DFT results

We ran rev-vdW-DF2 on the band of the Mo-O stretch of OH bonded to Mo (mixed with the torsion of OH bonded to Mo; 2 modes per cell) at the reacting site after the step O-MoOCl3* + H2O → O-MoOCl2(OH)* + HCl (earlier: MoOCl4 binds at O-H and loses Cl as HCl) on α-cristobalite SiO₂(101) surface with 4.9 single silanol groups per nm² (1.6 nm² cell) (remark: not checked against measurements; the product may have lower forms; less sure, as it couples to atoms that were held) and found that its IR band intensity per simulation cell (electric field along the surface normal) is 9.7 km/mol.